Relaxed structures from a DFT study of Rh on In's site in InAl3As4 (P-43m)

They can include metastable forms and reference structures, such as a clean host or a free molecule. Learned potentials proposed many of the starting structures, and made any amorphous part.

A periodic cell (Al18As24In5Rh, charge -2, net moment 2 μB), relaxed in DD-RSH-CAM:
48
Lattice="-5.7807 -5.7807 5.7807 -5.7807 5.7807 5.7807 -5.7807 0 -11.5614" pbc="T T T"
As -7.287 1.518 -7.295
In -5.782 0.003 -5.801
Al -8.694 2.946 -5.841
Al -8.738 -2.953 -5.748
As -10.198 -4.413 -4.424
As -7.304 -1.506 -4.294
As -10.061 1.552 -4.288
Al -11.524 -2.956 -2.965
Al -5.791 -2.87 -2.886
Al -8.683 0.021 -2.91
Al -11.617 2.952 -2.929
Al -2.828 0.064 -2.83
As -7.295 -4.276 -1.512
As -10.062 -1.512 -1.531
As -4.255 -1.499 -1.518
As -15.822 -1.403 -1.513
As -13.069 1.523 -1.515
As -7.279 1.511 -1.507
As -10.043 4.282 -1.53
Al -8.67 -2.871 -0.001
In -11.577 -0.004 -0.02
In -5.761 -0.004 0.01
Al -8.67 2.909 -0.002
As -10.046 -4.277 1.508
As -13.084 -1.496 1.512
As -7.274 -1.509 1.526
As -1.51 -1.393 1.501
As -10.062 1.51 1.502
As -4.272 1.521 1.51
As -7.295 4.285 1.522
Al -14.513 0.064 2.824
Al -11.552 -2.87 2.88
Al -8.657 0.021 2.904
Al -2.907 -0.016 2.905
Al -5.726 2.95 2.921
Al -5.816 -2.958 2.959
As -10.035 -1.508 4.287
As -4.29 -1.519 4.288
As -7.28 1.551 4.284
As -7.146 -4.411 4.421
Al -8.604 -2.951 5.744
In -11.555 0.004 5.79
In -5.778 0.003 5.776
Al -8.643 2.949 5.837
Rh -5.775 5.578 5.77
As -7.267 -1.516 7.266
As -10.052 1.519 7.289
Al -8.651 -0.014 8.65

A periodic cell (Al18As24In5Rh, charge -4), relaxed in DD-RSH-CAM:
48
Lattice="-5.7807 -5.7807 5.7807 -5.7807 5.7807 5.7807 -5.7807 0 -11.5614" pbc="T T T"
As -10.021 -1.508 -7.314
As -7.295 1.504 -7.331
Al -8.739 2.944 -5.892
Rh -11.538 -5.759 -5.8
In -5.773 0.028 -5.822
Al -8.767 -2.959 -5.726
As -10.204 -4.392 -4.4
As -12.88 4.417 -4.434
As -7.284 -1.485 -4.3
As -10.063 1.54 -4.293
Al -11.519 -2.944 -2.973
Al -11.659 2.932 -2.952
Al -5.776 -2.841 -2.876
Al -8.68 0.028 -2.915
Al -14.534 -0.078 -2.803
Al -2.787 0.086 -2.831
As -7.289 -4.254 -1.503
As -10.071 -1.479 -1.514
As -4.208 -1.501 -1.515
As -13.108 1.503 -1.498
As -7.273 1.53 -1.52
As -10.057 4.268 -1.548
Al -8.661 -2.833 -0.002
In -11.595 0.011 0
In -5.73 0.009 -0.022
Al -8.664 2.931 -0.008
As -10.04 -4.255 1.493
As -13.118 -1.498 1.493
As -7.247 -1.477 1.503
As -10.057 1.531 1.504
As -4.216 1.5 1.477
As -7.266 4.268 1.528
Al -2.792 -0.084 2.785
Al -14.535 0.087 2.812
Al -11.556 -2.841 2.857
Al -8.646 0.029 2.897
Al -5.671 2.921 2.929
Al -5.806 -2.951 2.962
As -10.043 -1.488 4.277
As -7.269 1.541 4.28
As -7.122 -4.395 4.389
As -4.431 4.397 4.4
Al -8.558 -2.952 5.708
In -11.55 0.027 5.802
In -5.77 -0.039 5.768
Al -8.585 2.952 5.878
As -7.299 -1.501 7.295
As -10.03 1.507 7.313

A periodic cell (Al18As24In5Rh, charge -3, net moment 1 μB), relaxed in DD-RSH-CAM:
48
Lattice="-5.7807 -5.7807 5.7807 -5.7807 5.7807 5.7807 -5.7807 0 -11.5614" pbc="T T T"
As -7.158 -1.339 -10.167
As -10.052 -1.534 -7.286
As -7.327 1.52 -7.315
Al -8.734 2.977 -5.865
In -5.807 0.018 -5.828
Al -8.744 -2.981 -5.74
As -10.125 -4.416 -4.337
As -7.301 -1.502 -4.303
As -10.063 1.552 -4.295
Al -11.524 -2.974 -2.962
Al -5.784 -2.855 -2.88
Al -14.478 -0.072 -2.854
Al -8.685 0.023 -2.92
Al -2.856 0.062 -2.89
Al -11.636 2.959 -2.948
As -7.261 -4.26 -1.476
As -10.068 -1.498 -1.531
As -4.241 -1.492 -1.519
As -13.078 1.508 -1.523
As -7.278 1.522 -1.524
As -10.053 4.274 -1.528
Al -8.663 -2.844 -0.004
In -11.575 0.01 -0.015
In -5.752 0.014 -0.003
Al -8.666 2.914 -0.007
As -10.069 -4.26 1.465
As -13.089 -1.491 1.503
As -7.255 -1.494 1.518
As -10.054 1.521 1.51
As -4.252 1.511 1.512
As -7.277 4.275 1.511
Al -2.852 -0.074 2.839
Al -5.8 -2.975 2.946
Al -11.548 -2.855 2.864
Al -8.644 0.024 2.904
Al -14.472 0.063 2.876
Al -5.697 2.962 2.937
As -7.201 -4.415 4.319
As -10.025 -1.508 4.284
As -7.268 1.551 4.283
Al -8.584 -2.981 5.726
Rh -5.777 -5.713 5.774
In -11.52 0.014 5.807
In -5.773 -0.018 5.772
Al -8.597 2.977 5.852
As -7.274 -1.531 7.271
As -10.003 1.517 7.296
As -10.172 -1.334 10.155

A periodic cell (Al18As24In5Rh), relaxed in DD-RSH-CAM:
48
Lattice="-5.7807 -5.7807 5.7807 -5.7807 5.7807 5.7807 -5.7807 0 -11.5614" pbc="T T T"
As -7.3 1.532 -7.262
Al -8.719 -2.968 -5.828
In -5.787 -0.005 -5.765
Al -8.667 2.99 -5.804
As -10.229 -4.499 -4.515
As -13.029 -1.514 -4.309
As -7.346 -1.545 -4.311
As -10.055 1.578 -4.306
Al -11.574 -2.993 -2.987
Al -14.357 0.052 -2.98
Al -11.566 3.027 -2.968
Al -5.806 -2.897 -2.916
Al -8.689 0.015 -2.923
Al -2.855 -0.016 -2.813
As -7.32 -4.292 -1.551
As -10.052 -1.572 -1.583
As -13.018 1.567 -1.581
As -4.325 -1.5 -1.506
As -15.761 -1.261 -1.508
As -7.284 1.486 -1.495
As -10.042 4.301 -1.509
In -11.541 -0.005 -0.08
Al -8.67 -2.903 -0.002
Al -8.668 2.893 -0.001
In -5.793 -0.008 0.068
As -10.023 -4.292 1.544
As -13.012 -1.494 1.497
As -1.571 -1.247 1.497
As -10.055 1.486 1.491
As -7.294 4.308 1.503
As -7.284 -1.57 1.577
As -4.325 1.564 1.575
Al -14.487 -0.019 2.808
Al -11.537 -2.895 2.909
Al -8.65 0.015 2.917
Al -5.769 -2.995 2.982
Al -2.981 0.055 2.974
Al -5.776 3.025 2.96
As -9.995 -1.544 4.303
As -4.309 -1.517 4.3
As -7.285 1.578 4.302
As -7.119 -4.497 4.516
Al -8.625 -2.964 5.824
In -11.548 -0.001 5.754
In -5.778 0.036 5.775
Al -8.67 2.992 5.803
Rh -5.776 5.512 5.772
As -10.04 1.531 7.262

A periodic cell (Al18As24In5Rh, charge -2), relaxed in DD-RSH-CAM:
48
Lattice="-5.7807 -5.7807 5.7807 -5.7807 5.7807 5.7807 -5.7807 0 -11.5614" pbc="T T T"
As -7.172 -1.206 -10.164
As -7.364 1.549 -7.297
Al -8.74 -3.03 -5.756
In -5.848 0.011 -5.832
Al -8.746 3.038 -5.846
As -10.053 -4.514 -4.269
As -7.33 -1.534 -4.314
As -10.069 1.577 -4.309
Al -11.528 -3.021 -2.965
Al -2.936 0.003 -2.972
Al -11.614 3.024 -2.978
Al -5.788 -2.87 -2.894
Al -14.416 -0.042 -2.909
Al -8.691 0.022 -2.939
As -10.062 -1.525 -1.563
As -13.042 1.537 -1.564
As -7.229 -4.261 -1.455
As -4.275 -1.491 -1.521
As -7.281 1.502 -1.526
As -10.054 4.275 -1.501
Al -8.662 -2.854 -0.008
In -11.553 0.013 -0.045
In -5.768 0.013 0.025
Al -8.664 2.89 -0.008
As -10.096 -4.262 1.439
As -13.05 -1.487 1.502
As -7.258 -1.524 1.544
As -10.044 1.502 1.512
As -4.283 1.538 1.548
As -7.271 4.276 1.482
Al -5.795 -3.024 2.947
Al -11.541 -2.871 2.875
Al -8.632 0.02 2.919
Al -2.91 -0.043 2.89
Al -14.389 0.004 2.954
Al -5.713 3.026 2.961
As -7.274 -4.515 4.255
As -4.293 -1.572 4.294
As -9.993 -1.538 4.291
As -7.257 1.577 4.291
Al -8.586 -3.028 5.74
Rh -5.772 -5.584 5.772
In -11.475 0.007 5.808
In -5.771 -0.006 5.769
Al -8.578 3.039 5.829
As -7.249 -1.566 7.249
As -9.962 1.548 7.274
As -10.152 -1.205 10.147

A periodic cell (Al18As24In5Rh, charge -2, net moment 2 μB), relaxed in DD-RSH-CAM:
48
Lattice="-5.7807 -5.7807 5.7807 -5.7807 5.7807 5.7807 -5.7807 0 -11.5614" pbc="T T T"
As -7.136 -1.357 -10.204
As -10.041 -1.531 -7.298
As -7.321 1.525 -7.322
Rh -11.552 -5.557 -5.788
In -5.807 0.016 -5.837
Al -8.729 2.954 -5.847
Al -8.702 -2.945 -5.749
As -10.038 -4.365 -4.273
As -7.28 -1.501 -4.293
As -10.054 1.525 -4.296
Al -11.605 2.95 -2.964
Al -11.52 -2.944 -2.942
Al -5.775 -2.874 -2.882
Al -8.675 0.011 -2.915
Al -2.894 0.024 -2.919
Al -14.483 -0.06 -2.842
As -7.252 -4.273 -1.475
As -10.058 -1.498 -1.522
As -4.254 -1.502 -1.509
As -13.068 1.523 -1.536
As -7.277 1.509 -1.52
As -10.051 4.271 -1.522
Al -8.662 -2.867 -0.007
In -11.57 0.019 -0.022
In -5.751 0.02 0
Al -8.663 2.902 -0.008
As -10.074 -4.273 1.459
As -13.07 -1.498 1.489
As -7.264 -1.495 1.503
As -10.05 1.51 1.504
As -4.257 1.524 1.519
As -7.272 4.273 1.502
Al -2.843 -0.061 2.824
Al -11.554 -2.874 2.864
Al -5.806 -2.946 2.923
Al -14.43 0.024 2.901
Al -8.65 0.011 2.897
Al -5.722 2.95 2.945
As -7.286 -4.368 4.258
As -10.043 -1.505 4.272
As -7.271 1.524 4.279
Al -8.622 -2.945 5.732
In -11.516 0.015 5.813
In -5.77 -0.019 5.77
Al -8.597 2.954 5.83
As -7.282 -1.527 7.279
As -10.005 1.524 7.303
As -10.19 -1.358 10.185

A periodic cell (Al18As24In5Rh, charge -1, net moment 1 μB), relaxed in DD-RSH-CAM with forces of up to 0.13 eV/Å left:
48
Lattice="-5.7807 -5.7807 5.7807 -5.7807 5.7807 5.7807 -5.7807 0 -11.5614" pbc="T T T"
Al -8.764 0.041 -8.573
As -7.319 1.561 -7.264
As -10.093 -1.547 -7.247
Al -8.743 -3.001 -5.765
In -11.552 0.031 -5.785
In -5.812 0.008 -5.79
Al -8.7 3.023 -5.815
Rh -11.551 5.497 -5.785
As -10.191 -4.525 -4.419
As -13.011 -1.543 -4.321
As -7.333 -1.534 -4.307
As -10.059 1.587 -4.294
Al -11.528 -3 -2.973
Al -14.342 0.039 -2.992
Al -5.796 -2.876 -2.895
Al -8.686 0.023 -2.923
Al -2.861 0.034 -2.868
Al -11.586 3.025 -2.945
As -10.056 -1.537 -1.558
As -15.776 -1.259 -1.552
As -13.029 1.561 -1.552
As -7.277 -4.276 -1.502
As -4.282 -1.48 -1.524
As -7.28 1.504 -1.509
As -10.039 4.3 -1.501
Al -8.663 -2.876 0.001
In -11.549 0.007 -0.045
In -5.776 0.003 0.039
Al -8.662 2.902 0
As -10.053 -4.275 1.501
As -13.043 -1.477 1.517
As -1.549 -1.25 1.542
As -10.048 1.507 1.508
As -4.301 1.557 1.548
As -7.287 4.304 1.498
As -7.268 -1.536 1.559
Al -11.536 -2.875 2.893
Al -14.467 0.032 2.865
Al -8.642 0.024 2.92
Al -5.742 3.022 2.938
Al -5.798 -3.005 2.971
As -9.993 -1.536 4.303
As -7.268 1.588 4.292
As -7.14 -4.527 4.423
Al -8.585 -3.001 5.765
In -11.513 0.008 5.782
Al -8.627 3.023 5.813
As -10.008 1.558 7.262
